[r²SCAN + one-dimensional multiphonon theory with HSE06 coupling] α-Al2O3 in R-3c, P dopant on an Al site, spin-polarized, total moment 0 μB at charge state -2 and 1 μB at charge state -3 (remark: one charge is never the lowest (negative U); such values missed their lab check badly, and real capture can be far faster): direct multiphonon electron capture cross-section at 300 K, charge state -2 = 1.4e-23 cm²